formula & space group & system & theory & remark & M_tot per cell [μB] & maximum local spin moment [μB] \\
\hline
hexagonal CaAuAs & P6₃/mmc & neutral V_{As} defect, 24-atom simulation cell & SCAN & doubtful: the moment doesn't fit the electron count, so bands are partly filled on this k-mesh & 0.501 & 0.028 \\
SnSiC2 & P3m1 & neutral Sn vacancy (site 2 of 3), 36-atom cell & DFT-PBE & doubtful: the moment doesn't fit the electron count, so bands are partly filled on this k-mesh & 1.011 & 0.352 \\
Ga2AlN3 & P3m1 & C substituting for N (site 5 of 6), 5.56% C & PBE+D3(BJ) & doubtful & 0.000 & 0.000 \\
rhombohedral YSc₂InN₄ & R3m & neutral V_{Y} defect, 32-atom simulation cell & r²SCAN+rVV10 & doubtful & 0.462 & 0.201 \\
hexagonal K₃As (potassium arsenide) & P6₃/mmc & Ge_{As} defect, substitution level 1/6 & DFT (LDA) & doubtful: the moment doesn't fit the electron count, so bands are partly filled on this k-mesh & 1.25 & 0.795 \\
orthorhombic ZrGe₃O₈ & Pmmm & neutral V_{Ge} defect (site 3 of 3), 36-atom simulation cell & DFT-PBE & doubtful: the moment doesn't fit the electron count, so bands are partly filled on this k-mesh & 3.864 & 0.621 \\
4H-silicon carbide & P6₃mc & N_{C} defect (site 2 of 2), substitution level 1/16 & DFT-PBEsol & doubtful & 0.183 & 0.011 \\
Al2TeSe & R3m & neutral Li interstitial, 28-atom cell & optB86b-vdW & doubtful: the moment doesn't fit the electron count, so bands are partly filled on this k-mesh & 0.761 & 0.009 \\
monoclinic Li₄Co₃OF₈ & Cm & neutral V_{F} defect (site 6 of 8), 48-atom simulation cell & PBEsol+U & - & 26 & 2.719 \\
2H-CuInO2 & P63/mmc & neutral Cu vacancy, 32-atom cell & PBEsol+U & - & 1 & 0.149 \\
tetragonal HfZrSi₂O₈ & I4̄ & Cl_{O} defect (site 1 of 2), substitution level 1/16 & PW91 & - & 1 & 0.542 \\
tetragonal AgO₄I & I4̄2m & Se_{I} defect, substitution level 1/4 & PBE+D3(BJ) & doubtful & 1 & 0.158 \\
Ta3VO10 & Pm & F substituting for O (site 1 of 10), 2.5% F & DFT-PBEsol & - & 1 & 0.315 \\
CuAlSi2O6 & C2/c & Ge substituting for Al, 1 in 4 & DFT-PBEsol & - & 1 & 0.278 \\
rhombohedral Ga₃AlO₆ & R3 & neutral V_{Al} defect, 40-atom simulation cell & DFT-PBE & - & 2.999 & 0.424 \\
alpha-tungsten trioxide & P4/nmm & P_{O} defect (next to 1 W), substitution level 1/24 & DFT-PBE & doubtful: the moment doesn't fit the electron count, so bands are partly filled on this k-mesh & 1.222 & 0.401 \\